Calculated properties

When the (001) surface of orthorhombic AlPrPt in #62 (outermost layer Pr, subsurface Pt) is calculated with r2SCAN, the surface energy is 1.39 J/m².